First-principles data

With PBEsol, we obtain for GaInP2 (space group Cm) (under 2 GPa) a direction-averaged hole mass mh (harmonic mean) of 0.183 m₀.

Calculations on SnSi5N8 (space group Pm) with r2SCAN yield a direction-averaged hole mass mh (harmonic mean) of 1.218 m₀.